Simulation summary

We ran r2SCAN+rVV10 on a free-standing (101) film of 3 cation layers cut from monoclinic (P21/c) HfO2 (bare) (remark: not checked against measurements; the film left that phase as it relaxed, and what it became depends on the search) and found that its mean cation q_Bader (cation layer 1 from the surface, two-face average) is 2.55 e and its mean cation q_Bader (cation layer 2 from the surface, two-face average) is 2.62 e.

We ran r2SCAN+rVV10 on a free-standing (011) slab of polar orthorhombic (Pca21) Hf₀.₅Zr₀.₅O₂ with 8 cation layers (P along c, Hf and Zr ordered on alternate planes, 3 NH substituted for as many O per 37 Å² on each face) (remark: not checked against measurements; it may have no barrier to the lower form; only metastable) and found that its avg. cation Bader charge, cation layer no. 1 from positive polar face is 2.53 e, its avg. cation Bader charge, cation layer no. 2 from positive polar face is 2.61 e, its avg. cation Bader charge, cation layer no. 3 from positive polar face is 2.65 e, its avg. cation Bader charge, cation layer no. 4 from positive polar face is 2.67 e, its avg. cation Bader charge, cation layer no. 5 from positive polar face is 2.67 e and its avg. cation Bader charge, cation layer no. 6 from positive polar face is 2.64 e.

When a free-standing (1̄01) slab of monoclinic (P21/c) ZrO₂ with 16 cation layers (bare surfaces) is calculated with r2SCAN+rVV10 (remark: not checked against measurements), the mean cation q_Bader (cation layer 1 from the surface, two-face average) is 2.59 e, the mean cation q_Bader (cation layer 2 from the surface, two-face average) is 2.66 e, the mean cation q_Bader (cation layer 3 from the surface, two-face average) is 2.67 e, the mean cation q_Bader (cation layer 4 from the surface, two-face average) is 2.68 e, the mean cation q_Bader (cation layer 5 from the surface, two-face average) is 2.67 e and the mean cation q_Bader (cation layer 6 from the surface, two-face average) is 2.67 e.